First-principles data

Q: What does HSE06 on r2SCAN geometries give for an O atom (bonded to 3 In and 1 Zn at 2.04 to 2.20 Å) in a-In–Ga–Zn–O with cation ratio In:Ga:Zn = 3:1:1 (defect-free, quenched sample 1) (remark: such values missed their lab check; a learned potential made the glass)?
A: The ¹⁷O QCC (C_Q) is 1.76 MHz.

Q: What does PBE0-D3(BJ)//ωB97X-D3(BJ) give for the gas-phase protolysis Cu(iPr-amd) + N2H4 → Cu(NH2NH) + HiPr-amd (HiPr-amd: N,N'-diisopropylacetamidine, iPr-amd: N,N'-diisopropylacetamidinate) (remark: the same calculation in ωB97M-V missed its lab check on transition metals' reaction enthalpies)?
A: The enthalpy of reaction at 298 K is 68.2 kJ mol⁻¹.

Task: estimate the DD-PBE0 on HSE06 geometries result for the Mg(Si)–H(i) center in 4H-carborundum (4H polytype, charge +1, spin 1, on the quasi-cubic site of Si, about Cs symmetry, nucleus: Si with 4 C at 1.87 to 1.89 Å, 1.87 Å from the atom with the most spin, mean of 2 alike).
Answer: ∫(ρ↑ − ρ↓) dV over the atom's Voronoi cell 0.009 electrons

Task: estimate the PBE0-D3(BJ)//ωB97X-D3(BJ) result for gas-phase negative ion formation via e⁻ + OsO2F2 → OsO2F + F⁻ (remark: not checked against measurements).
Answer: E_th (thermochemical, 0 K) 0.13 eV

Q: What does DFT-r2SCAN give for B solute at the (10-12)[1-210] symmetrical tilt grain boundary in hcp Ru (substituting for Ru 1.9 Å from the boundary plane, one solute atom per 0.69 nm²) (remark: this method missed its lab check)?
A: The solute trapping energy relative to an interstitial site in bulk Ru, negative if trapped is 0.27 eV.

Task: estimate the BEEF-vdW on rescaled rev-vdW-DF2 geometries result for subsurface interstitial H under the Ni-terminated δ-Ni2Si(100) surface (axes b < a < c, 1.9 H atoms/nm², most stable site 2.15 to 4.3 Å deep) (remark: the same calculation in rev-vdW-DF2 missed its lab check on pure metals).
Answer: relative energy vs. surface H 1.18 eV

Q: What does DFT-r2SCAN give for a Zn atom (bonded to 4 O; 2.71 Å from the defect) at interstitial H (charge +1; as a hydroxyl; nearest metals In at 2.4 Å, In at 2.6 Å, In at 2.7 Å, Zn at 2.7 Å and In at 3.1 Å) in a-In–Ga–Zn–O with cation ratio In:Ga:Zn = 4:1:1 (remark: such values missed their lab check; a learned potential made the glass)?
A: The electric quadrupole interaction constant C_Q(⁶⁷Zn) is -15.0 MHz and the electric-field-gradient (EFG) asymmetry η is 0.40.

Task: estimate the transition-state theory on rev-vdW-DF2//r2SCAN+rVV10 (no better than guessing on published processes) result for the initial uptake of HfCl4 after the inhibitor butyl(dimethylamino)dimethylsilane (100 Pa; a full layer wherever it stays) on pair of bare Cu(111) and, as its reference, amorphous SiO2 with 4.1 OH/nm² (precursor at 10 Pa) (remark: this method missed its lab check on sticking probabilities; first steps on ideal surfaces, not a film's selectivity; one patch of a glass that a learned potential made; the limits are for a further step that takes 1 s or no time; the slab has a lower form; this approach missed its lab check on selectivity; uptake on Cu(111) is rough; uptake on SiO2 may be too high).
Answer: lower bound on log10(r_uptake on Cu(111) / r_uptake on SiO2) at 150 °C -2.3, lower bound on log10(r_uptake on Cu(111) / r_uptake on SiO2) at 250 °C -4.1, lower bound on log10(r_uptake on Cu(111) / r_uptake on SiO2) at 350 °C -5.3, upper bound for the uptake rate on Cu(111) relative to that on SiO2, as log10, at 150 °C 6.5, upper bound for the uptake rate on Cu(111) relative to that on SiO2, as log10, at 250 °C 6.1 and upper bound for the uptake rate on Cu(111) relative to that on SiO2, as log10, at 350 °C 5.7